Calculated properties

the GeI⁻ + O dissociation channel of electron attachment to an isolated GeOI molecule was studied in B2GP-PLYP-D3(BJ)//ωB97X-D3(BJ) (remark: not checked against measurements), where its reaction threshold energy from thermochemistry at 0 K equals 2.63 eV.
electron-impact cracking of GaHBr2 gas to GaBr2⁺ + H + 2e⁻ was studied in PBE0-D3(BJ)//ωB97X-D3(BJ) (remark: not checked against measurements), where its reaction threshold energy from thermochemistry at 0 K equals 10.88 eV.
the gas-phase ion-pair dissociation e⁻ + AsO(OH) → As(OH)⁺ + O⁻ + e⁻ was studied in B2GP-PLYP-D3(BJ)//ωB97X-D3(BJ) (remark: not checked against measurements), where its reaction threshold energy from thermochemistry at 0 K equals 12.59 eV.
the gas-phase dissociative electron attachment e⁻ + TiCl3(OtBu) → TiCl2(OtBu)⁻ + Cl was studied in PBE0-D3(BJ)//ωB97X-D3(BJ) (remark: not checked against measurements), where its reaction threshold energy from thermochemistry at 0 K equals 2.72 eV.
dissociative electron ionisation of isolated GaCl(OH) (products: GaCl, OH⁺, 2 e⁻) was studied in r2SCAN-D4//ωB97X-D3(BJ) (remark: not checked against measurements), where its reaction threshold energy from thermochemistry at 0 K equals 15.18 eV.
the gas-phase dissociative ionization e⁻ + GeCpMe3 → GeMe3 + Cp⁺ + 2 e⁻ was studied in r2SCAN-D4//ωB97X-D3(BJ) (remark: not checked against measurements), where its reaction threshold energy from thermochemistry at 0 K equals 10.76 eV.
the gas-phase dissociative ionization e⁻ + tBuCOOH → (CH3)3CCO2 + H⁺ + 2 e⁻ (parent molecule: pivalic acid) was studied in PBE0-D3(BJ)//ωB97X-D3(BJ), where its reaction threshold energy from thermochemistry at 0 K equals 18.03 eV.
Within PBE0-D3(BJ)//ωB97X-D3(BJ), the gas-phase dissociative electron attachment e⁻ + HfCp(OMe)3 → Hf(OMe)3⁻ + Cp (remark: not checked against measurements) is found to have a reaction threshold energy from thermochemistry at 0 K of 3.77 eV.
Within ωB97M-V//ωB97X-D3(BJ), the reaction Ni(C2H4)(CO)2(g) + e⁻ → Ni(C2H4)(CO)⁻(g) + CO(g) (remark: not checked against measurements; the double hybrid and the other functionals disagree) is found to have a reaction threshold energy from thermochemistry at 0 K of 1.12 eV.
dissociative electron ionisation of isolated Zr(OH)3 (products: Zr(OH)2, OH⁺, 2 e⁻) was studied in r2SCAN-D4//ωB97X-D3(BJ) (remark: not checked against measurements; a ground state's spin is unsure), where its reaction threshold energy from thermochemistry at 0 K equals 18.58 eV.
Within r2SCAN-D4//ωB97X-D3(BJ), the WF3⁻ + F dissociation channel of electron attachment to an isolated WF4 molecule (remark: not checked against measurements) is found to have a reaction threshold energy from thermochemistry at 0 K of 4.45 eV.
the gas-phase dissociative electron attachment e⁻ + SeH(OMe) → SeH⁻ + OCH3 was studied in PBE0-D3(BJ)//ωB97X-D3(BJ) (remark: not checked against measurements), where its reaction threshold energy from thermochemistry at 0 K equals -0.08 eV.
dissociative electron ionisation of isolated GeH3(OH) (products: GeH3, OH⁺, 2 e⁻) was studied in PBE0-D3(BJ)//ωB97X-D3(BJ) (remark: not checked against measurements), where its reaction threshold energy from thermochemistry at 0 K equals 17.04 eV.
Within r2SCAN-D4//ωB97X-D3(BJ), the gas-phase dissociative electron attachment e⁻ + ZrCl3(Me-amd) → ZrCl2(Me-amd) + Cl⁻ (Me-amd: N,N'-dimethylacetamidinato) (remark: not checked against measurements) is found to have a reaction threshold energy from thermochemistry at 0 K of 1.22 eV.
Within CCSD(T)//ωB97X-D3(BJ), the gas-phase dissociative ionization e⁻ + InHMe2 → InMe2⁺ + H + 2 e⁻ (remark: not checked against measurements) is found to have a reaction threshold energy from thermochemistry at 0 K of 8.87 eV.
Within CCSD(T)//ωB97X-D3(BJ), the gas-phase dissociative ionization e⁻ + CHClI → CHCl + I⁺ + 2 e⁻ (remark: not checked against measurements; a ground state's spin is unsure; spin-contaminated) is found to have a reaction threshold energy from thermochemistry at 0 K of 12.57 eV.
the gas-phase dissociative electron attachment e⁻ + TeEtCl → TeEt + Cl⁻ was studied in ωB97M-V//ωB97X-D3(BJ) (remark: not checked against measurements), where its reaction threshold energy from thermochemistry at 0 K equals -0.93 eV.
the gas-phase dissociative electron attachment e⁻ + iPrNH2 → CH3CHNH2⁻ + CH3 (parent molecule: isopropylamine) was studied in PBE0-D3(BJ)//ωB97X-D3(BJ) (remark: not checked against measurements), where its reaction threshold energy from thermochemistry at 0 K equals 3.96 eV.
Within ωB97M-V//ωB97X-D3(BJ), electron-impact cracking of CF3COF gas to CF3CO⁺ + F + 2e⁻ (parent molecule: trifluoroacetyl fluoride) is found to have a reaction threshold energy from thermochemistry at 0 K of 13.65 eV.
Within B2GP-PLYP-D3(BJ)//ωB97X-D3(BJ), gas-phase negative ion formation via e⁻ + RuOF → RuF + O⁻ (remark: not checked against measurements; a ground state's spin is unsure; spin-contaminated) is found to have a reaction threshold energy from thermochemistry at 0 K of 3.98 eV.
Within PBE0-D3(BJ)//ωB97X-D3(BJ), the gas-phase dissociative electron attachment e⁻ + Pt(OAc) → Pt + OAc⁻ (remark: not checked against measurements; a ground state's spin is unsure) is found to have a reaction threshold energy from thermochemistry at 0 K of -0.18 eV.
Within PBE0-D3(BJ)//ωB97X-D3(BJ), electron-impact cracking of FeF2(CO) gas to FeF(CO)⁺ + F + 2e⁻ (remark: not checked against measurements) is found to have a reaction threshold energy from thermochemistry at 0 K of 12.72 eV.
electron-impact cracking of SiHF gas to SiH⁺ + F + 2e⁻ was studied in B2GP-PLYP-D3(BJ)//ωB97X-D3(BJ) (remark: not checked against measurements), where its reaction threshold energy from thermochemistry at 0 K equals 13.97 eV.
the gas-phase dissociative electron attachment e⁻ + Ti(OMe)3(SMe) → Ti(OMe)2(SMe)⁻ + OCH3 was studied in ωB97M-V//ωB97X-D3(BJ) (remark: not checked against measurements), where its reaction threshold energy from thermochemistry at 0 K equals 3.35 eV.
Within r2SCAN-D4//ωB97X-D3(BJ), the gas-phase dissociative ionization e⁻ + Ti(SiH3)(OMe)3 → Ti(SiH3)(OMe)2⁺ (rearranged) + OCH3 + 2 e⁻ (remark: not checked against measurements; a ground state's spin is unsure) is found to have a reaction threshold energy from thermochemistry at 0 K of 11.25 eV.
Within ωB97M-V//ωB97X-D3(BJ), the gas-phase dissociative electron attachment e⁻ + Zr(NEt2)2 → Zr(NEt2) + NEt2⁻ (remark: not checked against measurements; a ground state's spin is unsure; spin-contaminated) is found to have a reaction threshold energy from thermochemistry at 0 K of 3.12 eV.
Within B2GP-PLYP-D3(BJ)//ωB97X-D3(BJ), the gas-phase dissociative electron attachment e⁻ + Cu(nacnac)(PH3) → Cu(PH3) + nacnac⁻ (nacnac: N,N'-dimethyl-2,4-pentanediiminato) (remark: not checked against measurements) is found to have a reaction threshold energy from thermochemistry at 0 K of 2.72 eV.
the gas-phase dissociative ionization e⁻ + MeC≡CMe → CH3CCCH2 + H⁺ + 2 e⁻ (parent molecule: 2-butyne) was studied in ωB97M-V//ωB97X-D3(BJ), where its reaction threshold energy from thermochemistry at 0 K equals 17.27 eV.
Within ωB97M-V//ωB97X-D3(BJ), the gas-phase dissociative ionization e⁻ + SnMe2F2 → SnMeF2⁺ + CH3 + 2 e⁻ (remark: not checked against measurements) is found to have a reaction threshold energy from thermochemistry at 0 K of 11.29 eV.
gas-phase negative ion formation via e⁻ + IrOF4 → IrOF3 + F⁻ was studied in PBE0-D3(BJ)//ωB97X-D3(BJ) (remark: not checked against measurements), where its reaction threshold energy from thermochemistry at 0 K equals -0.61 eV.
dissociative electron capture by PbCl yielding Pb⁻ + Cl in the gas phase was studied in CCSD(T)//ωB97X-D3(BJ) (remark: not checked against measurements), where its reaction threshold energy from thermochemistry at 0 K equals 2.69 eV.
the gas-phase dissociative ionization e⁻ + AuMe3(PMe3) → AuMe2(PMe3) + CH3⁺ + 2 e⁻ was studied in B2GP-PLYP-D3(BJ)//ωB97X-D3(BJ) (remark: not checked against measurements), where its reaction threshold energy from thermochemistry at 0 K equals 12.21 eV.